Task: estimate the r2SCAN+rVV10 result for AsH$_{3}$/Cu(111), clean surface (1.14 intact molecules per nm²) (remark: this method missed its lab check).
Answer: adsorption energy, defined as E(adsorbate/surface) − E(surface) − E(free adsorbate) -0.74 eV